Simulation summary

Ca5Fe3O10 [P4/mmm]
functional: r²SCAN
formation energy from the elements: -2.52 eV/atom

tetragonal TlInSe2 [I4/mcm]
functional: DD-r²SCANH with spin-orbit coupling
bandgap difference (lowest direct − fundamental, DD-r2SCANH): 0.00 eV